DFT results

orthorhombic La3Co2Ge3 (space group Cmcm); r²SCAN; 5d orbital population per La atom (occupied states) 2.2; occupied La 5d band center relative to the Fermi level -2.13 eV; 4f orbital population per La atom (occupied states) 0.2; occupied La 4f band center relative to the Fermi level -1.49 eV; 3d orbital population per Co atom (occupied states) 7.7; occupied Co 3d band center relative to the Fermi level -2.26 eV
monoclinic K2LaYTe4 (space group P2/m); r²SCAN+rVV10; 5s orbital population per Te atom (occupied states) 1.7; VBM-referenced center of mass of the occupied Te 5s partial DOS -9.86 eV; 5p orbital population per Te atom (occupied states) 4.8; VBM-referenced center of mass of the occupied Te 5p partial DOS -1.45 eV
C10H12O4N2 (space group P-1); r²SCAN+rVV10; 2p orbital population per N atom (occupied states) 4.1; VBM-referenced center of mass of the occupied N 2p partial DOS -5.29 eV
trigonal La3Cu2Ag (space group P-3m1); r²SCAN; 4d orbital population per Ag atom (occupied states) 9.7; occupied Ag 4d band center relative to the Fermi level -5.21 eV
orthorhombic Ta3AlC (space group Cmcm); r²SCAN; 5d orbital population per Ta atom (occupied states) 4.0; occupied Ta 5d band center relative to the Fermi level -2.90 eV; 3p orbital population per Al atom (occupied states) 2.4; occupied Al 3p band center relative to the Fermi level -3.20 eV; 2p orbital population per C atom (occupied states) 3.3; occupied C 2p band center relative to the Fermi level -4.83 eV
orthorhombic V2Pd6Zn (space group Fmmm); r²SCAN; 3d orbital population per V atom (occupied states) 3.7; occupied V 3d band center relative to the Fermi level -2.20 eV; 4d orbital population per Pd atom (occupied states) 9.3; occupied Pd 4d band center relative to the Fermi level -3.15 eV; 3d orbital population per Zn atom (occupied states) 10; occupied Zn 3d band center relative to the Fermi level -7.20 eV
MnAl2TiO6 (space group R3); r²SCAN+U; 2p orbital population per O atom (occupied states) 5.1; VBM-referenced center of mass of the occupied O 2p partial DOS -3.90 eV
monoclinic Tl6Te3S (space group C2/m); r²SCAN+rVV10; 6s orbital population per Tl atom (occupied states) 1.7; occupied Tl 6s band center relative to the Fermi level -5.41 eV; 6p orbital population per Tl atom (occupied states) 1.2; 5s orbital population per Te atom (occupied states) 1.8; occupied Te 5s band center relative to the Fermi level -10.92 eV; 5p orbital population per Te atom (occupied states) 4.2
monoclinic TlAuCl2F2 (space group C2/c); r²SCAN+rVV10; 3p orbital population per Cl atom (occupied states) 5.3; VBM-referenced center of mass of the occupied Cl 3p partial DOS -2.03 eV; 2p orbital population per F atom (occupied states) 5.5; VBM-referenced center of mass of the occupied F 2p partial DOS -3.69 eV
hexagonal Fe3(BO3)F3 (space group P63/m); r²SCAN+U; 3d orbital population per Fe atom (occupied states) 6.2; VBM-referenced center of mass of the occupied Fe 3d partial DOS -3.25 eV; 2p orbital population per B atom (occupied states) 1.0; VBM-referenced center of mass of the occupied B 2p partial DOS -6.30 eV; 2p orbital population per O atom (occupied states) 5.1; VBM-referenced center of mass of the occupied O 2p partial DOS -4.76 eV
orthorhombic Mo2Fe6P3 (space group Pmmn); r²SCAN; 4d orbital population per Mo atom (occupied states) 5.5; occupied Mo 4d band center relative to the Fermi level -3.04 eV; 3d orbital population per Fe atom (occupied states) 6.8; occupied Fe 3d band center relative to the Fermi level -2.83 eV; 3p orbital population per P atom (occupied states) 3.7; occupied P 3p band center relative to the Fermi level -5.85 eV
monoclinic Ta2Pd6Pt (space group C2/m); r²SCAN; 5d orbital population per Ta atom (occupied states) 3.7; occupied Ta 5d band center relative to the Fermi level -3.38 eV; 4d orbital population per Pd atom (occupied states) 9.2; occupied Pd 4d band center relative to the Fermi level -3.37 eV; 5d orbital population per Pt atom (occupied states) 8.9; occupied Pt 5d band center relative to the Fermi level -4.13 eV
monoclinic TlAgPSe3 (space group P21/c); r²SCAN+rVV10; 6s orbital population per Tl atom (occupied states) 1.9; VBM-referenced center of mass of the occupied Tl 6s partial DOS -4.57 eV; 6p orbital population per Tl atom (occupied states) 1.0; 4d orbital population per Ag atom (occupied states) 9.8; VBM-referenced center of mass of the occupied Ag 4d partial DOS -3.49 eV; 3p orbital population per P atom (occupied states) 3.0
monoclinic K2PaIr3O12 (space group C2); r²SCAN; 5d orbital population per Ir atom (occupied states) 6.1; occupied Ir 5d band center relative to the Fermi level -5.05 eV; 2p orbital population per O atom (occupied states) 4.8; occupied O 2p band center relative to the Fermi level -3.56 eV
monoclinic Pt3BBi (space group C2/m); r²SCAN; 6p orbital population per Bi atom (occupied states) 2.9; occupied Bi 6p band center relative to the Fermi level -4.40 eV
monoclinic Cs2(SeH)I (space group P21/m); r²SCAN+rVV10; 5p orbital population per Cs atom (occupied states) 6.0; VBM-referenced center of mass of the occupied Cs 5p partial DOS -7.89 eV; 1s orbital population per H atom (occupied states) 1.0; VBM-referenced center of mass of the occupied H 1s partial DOS -6.57 eV; 4p orbital population per Se atom (occupied states) 4.9; VBM-referenced center of mass of the occupied Se 4p partial DOS -0.98 eV
Pd8CuSi2 (space group C2/m); r²SCAN; 4d orbital population per Pd atom (occupied states) 9.3; occupied Pd 4d band center relative to the Fermi level -3.03 eV; 3d orbital population per Cu atom (occupied states) 9.8; occupied Cu 3d band center relative to the Fermi level -2.09 eV; 3p orbital population per Si atom (occupied states) 2.6; occupied Si 3p band center relative to the Fermi level -4.81 eV
La3Al2Si4 (space group C2/m); r²SCAN; 3p orbital population per Si atom (occupied states) 2.8; occupied Si 3p band center relative to the Fermi level -3.20 eV
rhombohedral Rb2CaZn3F12 (space group R-3m); r²SCAN; 4p orbital population per Rb atom (occupied states) 6.0; occupied Rb 4p band center relative to the Fermi level -7.79 eV; 3d orbital population per Zn atom (occupied states) 9.7; occupied Zn 3d band center relative to the Fermi level -4.33 eV; 2p orbital population per F atom (occupied states) 5.7; occupied F 2p band center relative to the Fermi level -2.26 eV
C17H16N2O3 (space group P-1); r²SCAN+rVV10; 2p orbital population per N atom (occupied states) 2.8; VBM-referenced center of mass of the occupied N 2p partial DOS -6.77 eV
cubic Ba3TeO6 (space group Fm-3m); r²SCAN; 5p orbital population per Ba atom (occupied states) 5.9; VBM-referenced center of mass of the occupied Ba 5p partial DOS -11.12 eV; 5s orbital population per Te atom (occupied states) 0.7; VBM-referenced center of mass of the occupied Te 5s partial DOS -8.32 eV; 5p orbital population per Te atom (occupied states) 1.2; VBM-referenced center of mass of the occupied Te 5p partial DOS -4.31 eV
monoclinic Ba3Cu2Al2F16 (space group P21); r²SCAN+U; 2p orbital population per F atom (occupied states) 5.7; VBM-referenced center of mass of the occupied F 2p partial DOS -2.69 eV
triclinic C12H11N5O2S (space group P-1); r²SCAN+rVV10; 2p orbital population per C atom (occupied states) 2.6; VBM-referenced center of mass of the occupied C 2p partial DOS -5.58 eV; 1s orbital population per H atom (occupied states) 0.6; VBM-referenced center of mass of the occupied H 1s partial DOS -6.40 eV; 2p orbital population per O atom (occupied states) 4.0; VBM-referenced center of mass of the occupied O 2p partial DOS -5.60 eV
Zr5Sn3Se (space group P63/mcm); r²SCAN; 4d orbital population per Zr atom (occupied states) 3.1; occupied Zr 4d band center relative to the Fermi level -2.12 eV; 5s orbital population per Sn atom (occupied states) 1.3; occupied Sn 5s band center relative to the Fermi level -8.01 eV; 5p orbital population per Sn atom (occupied states) 3.0; occupied Sn 5p band center relative to the Fermi level -2.77 eV